## a-SiOₓ (x = 1.5, Si44O66 model), one Ar atom
PBE0-D3(BJ) on r²SCAN+rVV10 geometries results
remark: not checked against measurements; the glass is a bond-switching model; in some cells the top is approximate, as no saddle converged
energy barrier for permeation from the gas phase to the highest saddle point on the most favourable path through the glass, median across 5 simulation cells: 1.40 eV
median Ea for diffusion (highest transition state on the easiest route through the glass vs. the most stable site, n = 5 cells): 1.58 eV

## OSG network (SiCOH) of composition Si22C22O33H66 with as many CH3 groups as silicon atoms, one Kr atom, diffusion bottleneck in a single cell, its center 1.68 Å from the closest atom of the guest-free glass, closest contact d(Kr–H) = 2.71 Å
PBE0-D3(BJ) on r²SCAN+rVV10 geometries results
remark: not checked against measurements; the glass is a bond-switching model; the gas only turns or shifts at the saddle; the top is approximate, as no saddle converged
Ea for permeation (highest transition state on the easiest route through the glass vs. the free gas): 0.40 eV
activation energy for diffusion, from the most stable site to the top of the easiest path through the glass: 0.59 eV

## porous organosilicate glass (SiCOH) with two methyl groups to three Si (modelled as Si27C18O45H54), one NO molecule, at one cell's bottleneck, centred 2.66 Å from the nearest atom of the undisturbed glass, closest contact N to H 2.71 Å
r²SCAN on r²SCAN+rVV10 geometries results
remark: not checked against measurements; the glass is a bond-switching model; the search can miss sites where the gas takes an electron or reacts; the top is approximate, as no saddle converged
Ea for permeation (highest transition state on the easiest route through the glass vs. the free gas): -0.05 eV
activation energy for diffusion, from the most stable site to the top of the easiest path through the glass: 0.04 eV

## glassy Al3O3N, one Kr atom, diffusion bottleneck in a single cell, its center 1.16 Å from the closest atom of the guest-free glass, closest contact d(Kr–Al) = 2.45 Å
rev-vdW-DF2 on r²SCAN+rVV10 geometries results
remark: not checked against measurements; a learned potential made the glass; bonds of the glass change; the gas only turns or shifts at the saddle; a lower path may be missing
Ea for permeation (highest transition state on the easiest route through the glass vs. the free gas): 6.20 eV
activation energy for diffusion, from the most stable site to the top of the easiest path through the glass: 4.35 eV

## glassy Zr2Al2O7, one H2 molecule
PBE0-D3(BJ) on r²SCAN+rVV10 geometries results
remark: not checked against measurements; a learned potential made the glass; for the intact gas, which may also react with the glass; in some cells one of the path's saddles is unconfirmed, so the barrier may be too low, or a lower path may be missing, or the gas reacts beyond the saddle, or the gas only turns or shifts at the saddle
energy barrier for permeation from the gas phase to the highest saddle point on the most favourable path through the glass, median across 5 simulation cells: 2.03 eV
median Ea for diffusion (highest transition state on the easiest route through the glass vs. the most stable site, n = 5 cells): 1.90 eV

## amorphous GeS2, one HF molecule, at one cell's bottleneck, centred 2.71 Å from the nearest atom of the undisturbed glass, closest contact H to S 2.42 Å
rev-vdW-DF2 on r²SCAN+rVV10 geometries results
remark: not checked against measurements; a learned potential made the glass
Ea for permeation (highest transition state on the easiest route through the glass vs. the free gas): -0.07 eV
activation energy for diffusion, from the most stable site to the top of the easiest path through the glass: 0.35 eV

## glassy MgAl2O4, one H2O molecule
r²SCAN+rVV10 results
remark: not checked against measurements; a learned potential made the glass; for the intact gas, which may also react with the glass; may be too low, as a cell with no path isn't counted; in some cells the gas reacts beyond the saddle
energy barrier for permeation from the gas phase to the highest saddle point on the most favourable path through the glass, median across 2 simulation cells: 2.19 eV
ZPE-corrected permeation barrier (highest point on the lowest-barrier path through the glass, relative to the free gas, median of 2 cells): 2.30 eV
median Ea for diffusion (highest transition state on the easiest route through the glass vs. the most stable site, n = 2 cells): 2.59 eV
activation energy for diffusion with ZPE correction (peak of the most favourable route through the glass, measured from the lowest-energy site, median across 2 cells): 2.57 eV

## glassy MgSiO3, one H2O molecule, at one cell's bottleneck, in a ring of 2 Mg, 5 Si and 7 O atoms, centred 1.65 Å from the nearest atom of the undisturbed glass, closest contact H to O 1.65 Å
r²SCAN on r²SCAN+rVV10 geometries results
remark: not checked against measurements; a learned potential made the glass; for the intact gas, which may also react with the glass; a lower path may be missing
Ea for permeation (highest transition state on the easiest route through the glass vs. the free gas): 0.76 eV
activation energy for diffusion, from the most stable site to the top of the easiest path through the glass: 1.99 eV

## glassy Ta3N5, one Ar atom, at one cell's bottleneck, in a ring of 5 Ta and 5 N atoms, centred 0.77 Å from the nearest atom of the undisturbed glass, closest contact Ar to N 2.65 Å
PBE0-D3(BJ) on r²SCAN+rVV10 geometries results
remark: not checked against measurements; a learned potential made the glass; bonds of the glass change; a lower path may be missing
Ea for permeation (highest transition state on the easiest route through the glass vs. the free gas): 6.68 eV
activation energy for diffusion, from the most stable site to the top of the easiest path through the glass: 5.39 eV

## borosilicate glass (BSG) with 4 B atoms per 15 Si atoms (Si30B8O72 cell), one H2O molecule, at one cell's bottleneck, in a ring of 6 Si, 2 B and 8 O atoms, centred 2.18 Å from the nearest atom of the undisturbed glass, closest contact H to O 1.62 Å
PBE0-D3(BJ) on r²SCAN+rVV10 geometries results
remark: not checked against measurements; the glass is a bond-switching model
Ea for permeation (highest transition state on the easiest route through the glass vs. the free gas): 0.45 eV
activation energy for diffusion, from the most stable site to the top of the easiest path through the glass: 0.97 eV